First-principles data

Q: What does DD-r2SCAN + one-dimensional multiphonon theory with HSE06 coupling give for F on N's site next to Ge on Ga's site in wurtzite GaN in P63mc (net spin 0 μB at charge +3 and 1 μB at charge +2) (remark: one charge is never the lowest (negative U); the pair isn't bound at some charges; one vibration describes it poorly; from an extrapolated curve; near or past the s-wave limit, so it only shows fast capture; such values missed their lab check badly, and real capture can be far faster)?
A: The σ_n (direct multiphonon, 300 K, q = +3) is 4.1e-12 cm².

Task: estimate the DD-r2SCAN + one-dimensional multiphonon theory with HSE06 coupling result for the H-Ga pair (H_i–Ga_As) in zinc-blende gallium arsenide in F-43m (net spin 1 μB at charge 0 and 0 μB at charge -1) (remark: other routes probably dominate; depends on where the coupling is taken; such values missed their lab check badly, and real capture can be far faster).
Answer: σ_n (direct multiphonon, 300 K, q = 0) 6.3e-24 cm²

Q: What does r2SCAN + one-dimensional multiphonon theory with HSE06 coupling give for C on the O site in hafnium oxide in Pca2_1 (on the O site with 4 Hf neighbours at a mean 2.18 Å, net spin 0 μB at charge +6 and 1 μB at charge +5, in a metastable form at charge +6) (remark: it has rearranged away from the named sites; one charge is never the lowest (negative U); an unsure charge correction; the carrier changes its orbital on the way; a lower structure may be missing; from an extrapolated curve; the repulsion is overstated; such values missed their lab check badly, and real capture can be far faster)?
A: The direct MPE hole capture cross section at room temperature (initial charge +5) is 2.8e-24 cm².

Task: estimate the r2SCAN + one-dimensional multiphonon theory with HSE06 coupling result for vanadium on the Ge site in rutile germanium dioxide in P4_2/mnm (net spin 0 μB at charge +1 and 1 μB at charge 0) (remark: other routes probably dominate; such values missed their lab check badly, and real capture can be far faster).
Answer: σ_n (direct multiphonon, 300 K, q = +1) 7.2e-21 cm² and direct MPE hole capture cross section at room temperature (initial charge 0) 2.8e-21 cm²

Q: What does HISS + one-dimensional multiphonon theory with HSE06 coupling give for Zn on In's site in bixbyite In2O3 in Ia-3 (on the In site with 6 O neighbours at a mean 2.19 Å, net spin 1 μB at charge 0 and 0 μB at charge -1, in a metastable form at charge 0) (remark: the same atoms are lower as another defect; the carrier changes its orbital on the way; other routes probably dominate; such values missed their lab check badly, and real capture can be far faster)?
A: The σ_n (direct multiphonon, 300 K, q = 0) is 1.7e-20 cm².

Q: What does DD-r2SCAN + one-dimensional multiphonon theory with HSE06 coupling give for Re on Ti's site in tetragonal SrTiO3 in I4/mcm (net spin 0 μB at charge +3 and 1 μB at charge +2) (remark: the carrier changes its orbital on the way; depends on the cell's size; may include a distortion of the host itself; from an extrapolated curve; other routes probably dominate; such values missed their lab check badly, and real capture can be far faster)?
A: The σ_n (direct multiphonon, 300 K, q = +3) is 1.8e-15 cm².

Q: What does HSE06 + one-dimensional multiphonon theory give for N on O's site next to a vacancy of O in α-Al2O3 in R-3c (net spin 1 μB at charge +2 and 0 μB at charge +1, in a metastable form at charge +1) (remark: depends on where the coupling is taken; such values missed their lab check badly, and real capture can be far faster)?
A: The direct MPE hole capture cross section at room temperature (initial charge +1) is 4.2e-18 cm², the direct MPE hole capture cross section at 150 K (initial charge +1) is 5.4e-19 cm², the direct MPE hole capture cross section at 450 K (initial charge +1) is 1.1e-17 cm², the nonradiative hole capture coefficient at room temperature, direct multiphonon emission, for a centre initially in charge state +1 is 3.4e-11 cm³/s and the E_a of the hole-capture cross-section σ_p(T) around 300 K (initial charge state q = +1) is 0.07 eV.

Q: What does HSE06 + one-dimensional multiphonon theory give for the Sn-Li pair (Sn_In–Li_Zn) in IGZO in P2/m (with its cations ordered, on the In site with 6 O neighbours at a mean 2.19 Å, net spin 2 μB at charge +2 and 1 μB at charge +1) (remark: the pair isn't bound at some charges; one charge would lose its carrier to a band; from an extrapolated curve; other routes probably dominate; such values missed their lab check badly, and real capture can be far faster)?
A: The σ_n (direct multiphonon, 300 K, q = +2) is 1.1e-23 cm², the σ_n (direct multiphonon, 450 K, q = +2) is 3.4e-22 cm², the direct multiphonon rate coefficient for electron capture at room temperature into the defect with initial charge q = +2 is 2.5e-16 cm³/s and the activation energy of the electron capture cross-section near 300 K, charge state +2 is 0.21 eV.

Q: What does DD-r2SCAN + one-dimensional multiphonon theory with HSE06 coupling give for Cr on the Ti site in anatase titanium dioxide (net spin 1 μB at charge +1 and 2 μB at charge 0) (remark: other routes probably dominate; such values missed their lab check badly, and real capture can be far faster)?
A: The σ_n (direct multiphonon, 300 K, q = +1) is 6.1e-20 cm².

Task: estimate the DD-r2SCAN + one-dimensional multiphonon theory with HSE06 coupling result for Re on Al's site in wurtzite AlN in P63mc (net spin 1 μB at charge -1 and 0 μB at charge -2, in a metastable form at charge -1) (remark: a lower electronic state was found; such values missed their lab check badly, and real capture can be far faster).
Answer: σ_n (direct multiphonon, 300 K, q = -1) 6.2e-17 cm²

Q: What does r2SCAN + one-dimensional multiphonon theory with HSE06 coupling give for the Ge-C pair (Ge_Si–C_Si) in β-silicon nitride (net spin 0 μB at charge 0 and 1 μB at charge -1, in a metastable form at charge 0) (remark: from an extrapolated curve; such values missed their lab check badly, and real capture can be far faster)?
A: The σ_n (direct multiphonon, 300 K, q = 0) is 3.1e-15 cm².

Task: estimate the HISS + one-dimensional multiphonon theory with HSE06 coupling result for B on C's site next to a vacancy of C in C in Fd-3m (net spin 0 μB at charge +1 and 1 μB at charge 0) (remark: other routes probably dominate; such values missed their lab check badly, and real capture can be far faster).
Answer: direct MPE hole capture cross section at room temperature (initial charge 0) 3.4e-19 cm²

Task: estimate the DD-r2SCAN + one-dimensional multiphonon theory with HSE06 coupling result for the H-P pair (H_i–P_C) in 4H-silicon carbide (on the quasi-cubic site of C, net spin 1 μB at charge +1 and 0 μB at charge 0, in a metastable form at charge +1) (remark: one charge is never the lowest (negative U); near or past the s-wave limit, so it only shows fast capture; such values missed their lab check badly, and real capture can be far faster).
Answer: direct MPE hole capture cross section at room temperature (initial charge 0) 3.5e-14 cm²

Q: What does HSE06 + one-dimensional multiphonon theory give for the O-H pair (O_i–H_i) in zinc-blende Si0.5Ge0.5 in F-43m (an ordered alloy, net spin 0 μB at charge +1 and 1 μB at charge 0, in a metastable form at charge +1) (remark: one charge is never the lowest (negative U); such values missed their lab check badly, and real capture can be far faster)?
A: The direct MPE hole capture cross section at room temperature (initial charge 0) is 7e-14 cm², the direct MPE hole capture cross section at 150 K (initial charge 0) is 1.3e-13 cm², the direct MPE hole capture cross section at 450 K (initial charge 0) is 4.7e-14 cm², the nonradiative hole capture coefficient at room temperature, direct multiphonon emission, for a centre initially in charge state 0 is 1.2e-06 cm³/s and the E_a of the hole-capture cross-section σ_p(T) around 300 K (initial charge state q = 0) is -0.03 eV.

Task: estimate the DD-r2SCAN + one-dimensional multiphonon theory with HSE06 coupling result for Al on the Hf site in ordered Hf0.5Zr0.5O2 in Pc (net spin 2 μB at charge +1 and 1 μB at charge 0) (remark: the same atoms are lower as another defect; the host also self-traps holes; from an extrapolated curve; such values missed their lab check badly, and real capture can be far faster).
Answer: direct MPE hole capture cross section at room temperature (initial charge 0) 3.9e-15 cm²

Q: What does HISS + one-dimensional multiphonon theory with HSE06 coupling give for Al on Si's site next to interstitial O in diamond cubic Si in Fd-3m (net spin 1 μB at charge 0 and 0 μB at charge -1) (remark: one charge is never the lowest (negative U); from an extrapolated curve; near or past the s-wave limit, so it only shows fast capture; such values missed their lab check badly, and real capture can be far faster)?
A: The direct MPE hole capture cross section at room temperature (initial charge -1) is 6.7e-13 cm².

Task: estimate the r2SCAN + one-dimensional multiphonon theory with HSE06 coupling result for Ag on the Sn site in tetragonal rutile tin dioxide (net spin 0 μB at charge +1 and 1 μB at charge 0) (remark: from an extrapolated curve; other routes probably dominate; such values missed their lab check badly, and real capture can be far faster).
Answer: σ_n (direct multiphonon, 300 K, q = +1) 1.2e-16 cm²

Task: estimate the HISS + one-dimensional multiphonon theory with HSE06 coupling result for Ti on B's site in BN in F-43m (net spin 1 μB at charge 0 and 2 μB at charge -1) (remark: such values missed their lab check badly, and real capture can be far faster).
Answer: σ_n (direct multiphonon, 300 K, q = 0) 6.8e-18 cm²

Q: What does HSE06 + one-dimensional multiphonon theory give for Os on the Cd site in zinc-blende cadmium telluride in F-43m (net spin 2 μB at charge 0 and 3 μB at charge -1) (remark: the spin is unsure; a lower electronic state was found; such values missed their lab check badly, and real capture can be far faster)?
A: The σ_n (direct multiphonon, 300 K, q = 0) is 3.9e-16 cm², the σ_n (direct multiphonon, 150 K, q = 0) is 7.1e-16 cm², the σ_n (direct multiphonon, 450 K, q = 0) is 2.7e-16 cm², the direct multiphonon rate coefficient for electron capture at room temperature into the defect with initial charge q = 0 is 1.5e-08 cm³/s and the activation energy of the electron capture cross-section near 300 K, charge state 0 is -0.02 eV.

Task: estimate the r2SCAN + one-dimensional multiphonon theory with HSE06 coupling result for Bi on the La site in hexagonal lanthanum oxide (net spin 1 μB at charge -1 and 0 μB at charge -2) (remark: one charge is never the lowest (negative U); the same atoms are lower as another defect; depends on where the coupling is taken; such values missed their lab check badly, and real capture can be far faster).
Answer: σ_n (direct multiphonon, 300 K, q = -1) 2.1e-16 cm²

Q: What does DD-r2SCAN + one-dimensional multiphonon theory with HSE06 coupling give for Al on the As site in zinc-blende aluminum arsenide (net spin 2 μB at charge +2 and 3 μB at charge +1) (remark: one charge is never the lowest (negative U); such values missed their lab check badly, and real capture can be far faster)?
A: The direct MPE hole capture cross section at room temperature (initial charge +1) is 9.2e-17 cm².

Q: What does HISS + one-dimensional multiphonon theory with HSE06 coupling give for the Ge-Al pair (Ge_Si–Al_Si) in quartz (silica) in P3_221 (net spin 2 μB at charge +1 and 1 μB at charge 0, in a metastable form at charge +1) (remark: the pair isn't bound at some charges; the carrier changes its orbital on the way; such values missed their lab check badly, and real capture can be far faster)?
A: The direct MPE hole capture cross section at room temperature (initial charge 0) is 5.2e-16 cm².

Q: What does r2SCAN + one-dimensional multiphonon theory with HSE06 coupling give for a native O interstitial in β-gallium oxide in C2/m (net spin 1 μB at charge +1 and 0 μB at charge 0) (remark: other routes probably dominate; depends on where the coupling is taken; such values missed their lab check badly, and real capture can be far faster)?
A: The σ_n (direct multiphonon, 300 K, q = +1) is 2.9e-15 cm².